Calculated properties

Compound; Symmetry; Case; Functional; Remark; Result
LaRhGe; P6_3/mmc; -; DFT (PBEsol); without LO-TO splitting; maximum zone-center phonon frequency (no LO-TO splitting) 238 cm^-1
CdZnTe2; P1; point defect Mn_Zn (site 3 of 4), 1/8 substitution; r2SCAN+rVV10; -; "computed largest eigenvalue gap in the neighborhood of the Fermi level 1.321 eV; computed gap between the highest occupied and lowest unoccupied levels 1.321 eV"
Zr2TaNb3N6; Pm; C substituting for N (next to 3 Nb and 3 Zr), 1 in 12; hybrid DFT (HSE06); -; substitutional energy 1.4 eV
CaY2ZrAs4; P2/m; point defect Si_As (next to 1 Ca, 3 Y and 2 Zr), 1/16 substitution; hybrid DFT (HSE06); -; D(E) averaged from about 0.4 eV below to about 0.4 eV above EF 0.176 states/eV per atom
BaMgBiH(100) slab; P4/nmm; thickness t = 7.1 Å; MACE-MPA-0 (machine-learned potential); -; surface energy γ 0.6 J m-2
TiPtGe2(010) slab; Pmc2_1; thickness t = 19.3 Å; rev-vdW-DF2; -; electron work function 5.0 eV
GaSnTe; R-3m; -; r2SCAN+rVV10; doubtful: it includes the strain energy of another functional's geometry; enthalpy of formation -0.2 eV/atom
MgPt2Ga; Fmmm; -; DFT (PBEsol); -; "D(E) averaged from about 0.4 eV below to about 0.4 eV above EF 0.236 states/eV per atom; arithmetic mean of the Voigt and Reuss shear moduli 70.61 GPa; Young's modulus (Voigt–Reuss–Hill average) 186.4 GPa; Poisson's ratio (Voigt–Reuss–Hill average) 0.320; vL (polycrystal) 4.431 km/s; shear sound speed (polycrystalline) 2.279 km/s"